{"compound": "Zr5CoZn4", "space_group": "P4/mmm, tetragonal", "method": "r2SCAN", "nearest neighbours (Zr–Co) [Å]": 2.81, "nearest neighbours (Zr–Zn) [Å]": 2.87}
{"compound": "V5Fe3", "space_group": "P4/mmm, tetragonal", "method": "r2SCAN", "interband ε2 (0.5 eV)": 56, "interband ε2 (0.75 eV)": 62, "interband ε2 (1 eV)": 54, "interband ε2 (1.25 eV)": 42, "interband ε2 (1.5 eV)": 36, "interband ε2 (2 eV)": 27}
{"compound": "Ti3VAl2", "space_group": "P-3m1, trigonal", "method": "r2SCAN", "bulk modulus [GPa]": 115}
{"compound": "La2BiNiO6", "space_group": "P21/c", "method": "r2SCAN+U", "bulk modulus [GPa]": 142}